[r2SCAN+U+rVV10] triclinic Fe2(C2O4)(HPO4)2·2H2O (space group P-1): Pugh ratio (K/G) = 1.85, longitudinal elastic wave velocity (vl) = 5.26 km s⁻¹, transverse sound velocity = 2.95 km s⁻¹, vm = 3.28 km s⁻¹, Debye temperature θD = 451 K, amorphous limit of the lattice thermal conductivity = 1.3 W/m-K
[DFT (r2SCAN)] tetragonal RuFeSrAs2 (space group I-4m2) (remark: metallic, and in good metals electrons carry most of the heat): Pugh ratio (K/G) = 2.59, longitudinal elastic wave velocity (vl) = 4.23 km s⁻¹, transverse sound velocity = 2.14 km s⁻¹, vm = 2.40 km s⁻¹, Debye temperature θD = 264 K, amorphous limit of the lattice thermal conductivity = 0.65 W/m-K
[DFT (r2SCAN)] V12PtGa3 (space group Pmmm) (remark: metallic, and in good metals electrons carry most of the heat): Pugh ratio (K/G) = 2.15, longitudinal elastic wave velocity (vl) = 5.86 km s⁻¹, transverse sound velocity = 3.14 km s⁻¹, vm = 3.51 km s⁻¹, Debye temperature θD = 437 K, amorphous limit of the lattice thermal conductivity = 1.2 W/m-K
[r2SCAN+U] orthorhombic MoBaO3 (space group C222_1): Pugh ratio (K/G) = 2.06, longitudinal elastic wave velocity (vl) = 5.01 km s⁻¹, transverse sound velocity = 2.72 km s⁻¹, vm = 3.03 km s⁻¹, Debye temperature θD = 371 K, amorphous limit of the lattice thermal conductivity = 0.98 W/m-K
[DFT (r2SCAN)] monoclinic RuPSe (space group P2_1/c): Pugh ratio (K/G) = 1.45, longitudinal elastic wave velocity (vl) = 6.65 km s⁻¹, transverse sound velocity = 3.99 km s⁻¹, vm = 4.41 km s⁻¹, Debye temperature θD = 517 K, amorphous limit of the lattice thermal conductivity = 1.3 W/m-K
[DFT (r2SCAN)] orthorhombic SnSc6S4 (space group Cmcm) (remark: metallic, and in good metals electrons carry most of the heat): Pugh ratio (K/G) = 2.18, longitudinal elastic wave velocity (vl) = 6.13 km s⁻¹, transverse sound velocity = 3.27 km s⁻¹, vm = 3.65 km s⁻¹, Debye temperature θD = 404 K, amorphous limit of the lattice thermal conductivity = 0.97 W/m-K
[DFT (r2SCAN)] orthorhombic Al10Fe2Ce (space group Cmcm) (remark: metallic, and in good metals electrons carry most of the heat): Pugh ratio (K/G) = 1.20, longitudinal elastic wave velocity (vl) = 6.88 km s⁻¹, transverse sound velocity = 4.33 km s⁻¹, vm = 4.77 km s⁻¹, Debye temperature θD = 568 K, amorphous limit of the lattice thermal conductivity = 1.4 W/m-K
[DFT (r2SCAN)] orthorhombic Ni3Co3Nb2 (space group Pmmm) (remark: metallic, and in good metals electrons carry most of the heat): Pugh ratio (K/G) = 1.97, longitudinal elastic wave velocity (vl) = 6.36 km s⁻¹, transverse sound velocity = 3.50 km s⁻¹, vm = 3.90 km s⁻¹, Debye temperature θD = 509 K, amorphous limit of the lattice thermal conductivity = 1.4 W/m-K
[DFT (r2SCAN)] KH4F5 (space group I41/a): Pugh ratio (K/G) = 2.12, longitudinal elastic wave velocity (vl) = 3.55 km s⁻¹, transverse sound velocity = 1.91 km s⁻¹, vm = 2.14 km s⁻¹, Debye temperature θD = 275 K, amorphous limit of the lattice thermal conductivity = 0.77 W/m-K
[DFT (r2SCAN)] hexagonal AuPd2Mg3Y3 (space group P-62m) (remark: metallic, and in good metals electrons carry most of the heat): Pugh ratio (K/G) = 4.17, longitudinal elastic wave velocity (vl) = 3.99 km s⁻¹, transverse sound velocity = 1.70 km s⁻¹, vm = 1.92 km s⁻¹, Debye temperature θD = 204 K, amorphous limit of the lattice thermal conductivity = 0.52 W/m-K
[r2SCAN+rVV10] monoclinic K2Cd(SeCN)4·2H2O (space group C2/c): Pugh ratio (K/G) = 2.35, longitudinal elastic wave velocity (vl) = 2.83 km s⁻¹, transverse sound velocity = 1.47 km s⁻¹, vm = 1.65 km s⁻¹, Debye temperature θD = 187 K, amorphous limit of the lattice thermal conductivity = 0.47 W/m-K
[DFT (r2SCAN)] tetragonal Rh9MnNb2 (space group P4/mmm) (remark: metallic, and in good metals electrons carry most of the heat): Pugh ratio (K/G) = 1.76, longitudinal elastic wave velocity (vl) = 6.22 km s⁻¹, transverse sound velocity = 3.54 km s⁻¹, vm = 3.93 km s⁻¹, Debye temperature θD = 483 K, amorphous limit of the lattice thermal conductivity = 1.3 W/m-K